{"formula": "MnPt7Si2", "sg": "I4/mmm", "case": "(100) surface, 5.9 Å film", "xc": "r²SCAN", "remark": "not the ground state", "average DOS within approximately ±0.2 eV of the Fermi level [states/eV per atom]": 0.539, "spin polarisation in the vicinity of the Fermi level [%]": 1.06, "largest atomic spin magnetic moment [Bohr magnetons]": 4.384}
{"formula": "Rb3O4F", "sg": "I4/mmm", "xc": "r²SCAN+D3(BJ)", "average DOS within approximately ±0.2 eV of the Fermi level [states/eV per atom]": 1.440}
{"formula": "LiZrSe2 (11-20)", "sg": "P-3m1", "case": "11.0 Å thick film", "xc": "r²SCAN", "average DOS within approximately ±0.2 eV of the Fermi level [states/eV per atom]": 0.375}
{"formula": "Zr2AgZn6", "sg": "P6/mmm", "case": "(11-20) surface, 7.6 Å film", "xc": "PBEsol", "average DOS within approximately ±0.2 eV of the Fermi level [states/eV per atom]": 0.762}